Task: estimate the DFT-PBEsol result for AgAuO (space group Cmme) (+2.4% uniaxial strain along [100]).
Answer: lattice constant a 6.510 Å, lattice constant b 7.567 Å, lattice constant c 4.179 Å, density 10.35 g/cm³, mean distance to the nearest neighbour 2.034 Å and shortest distance from Au to its first shell of neighbours 1.997 Å